{"compound": "(1 1 0)-oriented CoPt7 surface", "space_group": "Fm-3m", "system": "top layer half a plane of Pt, then CoPt3", "method": "r2SCAN", "work function [eV]": 5.22}
{"compound": "Sr3GaAlSn2", "space_group": "Imm2", "system": "(101) surface, ending in Ga over Al", "method": "r2SCAN", "work function [eV]": 3.72}
{"compound": "(0 1 0)-oriented Ba2Cu3P4 surface", "space_group": "Ibam", "system": "top layer Cu, then Ba", "method": "r2SCAN", "work function [eV]": 3.16}
{"compound": "Zr3Ru4In", "space_group": "R-3m", "system": "(10-11) surface, ending in Ru over Zr, Ru, Zr, Ru and Zr", "method": "r2SCAN", "work function [eV]": 3.65}
{"compound": "LaNiPdSi2", "space_group": "I-4m2", "system": "(101) surface, ending in half a plane of La over Pd", "method": "r2SCAN", "work function [eV]": 2.61}
{"compound": "(0 0 1)-oriented Ti3Ta3Si4 surface", "space_group": "Amm2", "system": "top layer Si, then Ti", "method": "r2SCAN", "work function [eV]": 4.48}
{"compound": "(1 0 0)-oriented TaW surface", "space_group": "Fd-3m", "system": "top layer half a plane of TaW, then TaW", "method": "r2SCAN", "work function [eV]": 3.70}
{"compound": "(1 1 0)-oriented Y6Al2O surface", "space_group": "Fm-3m", "system": "top layer Y2Al2O, then 4 Y", "method": "r2SCAN", "work function [eV]": 2.95}